DFT results

Calculations on perovskite SrTiO3:Bi,Sc (1 Bi_Sr + 1 Sc_Ti per 8 f.u.) (one quasi-random cell, stress-free, space group R3, pseudocubic axes a ≤ b ≤ c) with r²SCAN+rVV10 (remark: not checked against measurements; the cell is polar, so this may be a frozen ferroelectric's response; omits the quantum motion that keeps real SrTiO3 non-polar; includes local shifts around the defects) yield an ionic polarization calculated from formal charges of 25.2 μC/cm².
Calculations on (Y, W) co-doped rutile TiO2 with 2 Y and 1 W on Ti sites in 16 formula units (energetically most favorable arrangement found, stress-free (P1), referred to the ideal rutile cell with a ≤ b) with DFT-PBEsol (remark: not checked against measurements; the rutile cell can't hold a distortion that may lower it; the cell is polar, so this may be a frozen ferroelectric's response; undoped rutile TiO2 comes out much too soft; includes local shifts around the defects) yield an ionic polarization calculated from formal charges of 14.6 μC/cm².
With DFT (LDA), we obtain for perovskite CaTiO3:Sr,Zr (1 Sr_Ca + 1 Zr_Ti per 8 f.u.) (SQS, no configurational averaging, zero stress, space group: P1, pseudocubic axes: a ≤ b ≤ c) (remark: not checked against measurements; the perovskite cell's tilts and polarity may come from its cation order; the cell is polar, so this may be a frozen ferroelectric's response; includes local shifts around the defects) an ionic polarization calculated from formal charges of 6.5 μC/cm².
With DFT-PBEsol, we obtain for perovskite-phase BaZrO3 with Mg occupying 1 of the Ba sites in 8 formula units (stress-free, space group Amm2, pseudocubic axes a ≤ b ≤ c) (remark: not checked against measurements; the cell is polar, so this may be a frozen ferroelectric's response; includes local shifts around the defects) an ionic polarization calculated from formal charges of 17.6 μC/cm².